Formula; Symmetry; System; Theory; Result; experiment
Cd3SSeTe; Imm2; (010) surface, 6.6 Å film; DFT-PBE; CBM depth below vacuum 4.1 eV; -
MoWTe4; Pmmn, no. 59; 2D sheet, 2 layers thick; r2SCAN+rVV10; calculated minimum direct band gap 1.046 eV; -
Sn3HfO8; C2/m, no. 12; point defect S_O (site 3 of 3), on 1 of 16 sublattice sites; DFT (LDA); "calculated max. energy gap near E_F 1.994 eV; calculated electronic gap between occupied and empty levels 1.994 eV"; -
beta-Ge3N4; P63/m; (0001) surface, 6.1 Å film; DFT (LDA); "mean distance to the closest neighbouring atom 1.783 Å; geometric slab thickness excluding atomic radii 5.250 Å; separation of the closest pair of atoms 1.737 Å"; -
(10-10)-oriented wurtzite CdS surface; P63mc, no. 186; film thickness 3.6 Å; DFT (LDA); calculated minimum direct band gap 1.870 eV; bulk CdS (greenockite, P63mc): band gap = 2.4 eV
Al2Ga3ScN6; P3m1, no. 156; point defect V_Al× (site 2 of 2), 36-atom supercell, referenced to the pure elements; SevenNet-l3i5 (machine-learned potential); energy of formation 8.7 eV; -
(110)-oriented Al2NiRh surface; P4/mmm, no. 123; film thickness 8.4 Å; DFT (LDA); average DOS within approximately ±0.2 eV of the Fermi level 0.472 states/eV per atom; -
Ru2B3; P63/mmc, no. 194; -; DFT-PBEsol; "cell parameter a 2.891 Å; lattice parameter c 12.75 Å; mass per unit volume 8.439 g/cm³; mean distance to the closest neighbouring atom 2.044 Å; separation of the closest pair of atoms 1.844 Å"; a = 2.905, c = 12.812 Å (hexagonal), density = 8.32 g/cm³ (hexagonal, theoretical density)
C11b NbSi2; -; -; DFT-PBEsol; "cell parameter a 3.257 Å; lattice parameter c 8.202 Å"; -
SrBaH4; P4/mmm; (101) surface, 10.6 Å film; HSEsol; CBM depth below vacuum 2.5 eV; -
CrF2; P21/c; under -1.2% of biaxial strain in the (100) plane; r2SCAN+rVV10; maximum site-projected spin moment 3.086 μB; unstrained CrF2 (distorted rutile, P21/c): ordered moment = 3.96 μB (for Cr)
MoWS2Se2; Cm, no. 8; -; PBE+D3(BJ); "cell parameter a 12.59 Å; unit-cell parameter b 3.221 Å; lattice parameter c 11.14 Å; mass per unit volume 7.455 g/cm³; mean distance to the closest neighbouring atom 2.441 Å; conventional-cell β 98.27 degrees"; -